Computed values

With r2SCAN, we obtain for ordered Si₀.₅Ge₀.₁₂₅Sn₀.₃₇₅ in Cmm2 (ε_biax = +1.6% in the (001) plane) a longest Ge–X distance (X = first-shell neighbor) of 2.645 Å and an out-of-plane strain ε⊥ for the (001) orientation of -1.296 %.